Computed values

- amorphous GaZnO_x (Ga/Zn = 2/1), Zn atom (bonded to 4 O; to 5 O without the defect; 2.46 Å from the defect) at an O vacancy holding two H (charge 0; as two H on metals; the missing O was bonded to 2 Ga and 2 Zn; nearest metals Ga at 2.2 Å, Ga at 2.4 Å, Zn at 2.5 Å, Zn at 2.6 Å and Ga at 3.6 Å): DFT-r2SCAN (remark: such values missed their lab check; a learned potential made the glass) nuclear quadrupole coupling constant C_Q of ⁶⁷Zn -23.9 MHz, η (EFG) 0.35
- extra O atom at an interstitial site near the amorphous HfO2/amorphous In2O3 interface, 2.9 Å into the amorphous In2O3 from interface 2, bonded to 1 Hf + 2 In at charge +1, bonded to 4 In at charge -2: TASK (remark: one site in one model; a metastable level in HSE06; the glass itself may hold the carrier; the defect moves or rebonds away from this site; its depth differs with its charge; the same calculation in HSE06 missed its lab check) defect level (0/-1) above EV of a-In2O3 1.94 eV